DFT results

TASK gives SnCdO₂ [P4mm] a calculated Eg (direct) of 1.960 eV.

MACE-MPA-0 (machine-learned potential) predicts that Zn₅MgO₆ [R3] (ε_biax = +2% in the (0001) plane, all other strains zero) has an E(ε) − E(0) of 8.535 meV per atom and a mean in-plane normal stress in the tension-positive convention of 5.261 GPa.

DFT-PBE gives WSe₃ [P4/nmm] (remark: doubtful: it relaxed to a cell whose proportions differ from the given one's by over 8%; without LO-TO splitting) an ω_max(Γ) of 332 cm⁻¹.

DFT-PBEsol gives BaSrZr2O6 [Amm2] (+1.2% biaxial strain in the (001) plane) (remark: doubtful) an effective mass of electrons of 0.55 m0.